Computed values

Task: estimate the r2SCAN+rVV10 result for Cs2TlSb7 (1-20) (P-1, triclinic).
Answer: surface energy 0.2 J/m2

Task: estimate the r2SCAN+rVV10 result for zirconium diiodide (R-3m, rhombohedral).
Answer: density 6.17 g/cm³, energy above competing phases 25 meV/atom and cohesive energy 3.99 eV/atom